Q: What does r²SCAN+rVV10 on rescaled PBEsol geometries give for Cu atom adsorption on the (100) surface of titanium nitride (Fm3̄m) (unreconstructed, with the step along [010], on the vicinal (501) surface with terraces 10.5 Å wide, one Cu per 8.4 Å of step) (remark: this method missed its lab check)?
A: The binding energy to the step (from its best terrace site to its best step site, positive if it gathers at steps) is 1.28 eV, the change in the step energy per length (on moving the Cu from the terrace to the step) is -152 meV/Å, the log10 of the ratio of its best step site's occupancy to its best terrace site's (dilute Boltzmann estimate at 25 °C) is 21.7, the log10 of the ratio of its best step site's occupancy to its best terrace site's (dilute Boltzmann estimate at 200 °C) is 13.7 and the log10 of the ratio of its best step site's occupancy to its best terrace site's (dilute Boltzmann estimate at 400 °C) is 9.6.

Q: What does r²SCAN ΔSCF on r²SCAN+rVV10 geometries give for an F atom (in F4Mo; bonded to Mo; F-Mo 1.86 Å) of reacted MoF6 (split into F4Mo (on Hf and O) and 2 × F (on Hf)) on bare monoclinic HfO2(001) (coverage 0.95 per nm²) (remark: not checked against measurements; the surface is metastable, as it has a lower form; other products may be lower)?
A: The core-level F 1s binding-energy shift (relative to F bonded to Mo in gaseous MoF6) is -2.44 eV, the initial-state part of the F 1s shift (relative to F bonded to Mo in gaseous MoF6) is -0.97 eV and the final-state (screening) part of the F 1s shift (relative to F bonded to Mo in gaseous MoF6) is -1.47 eV.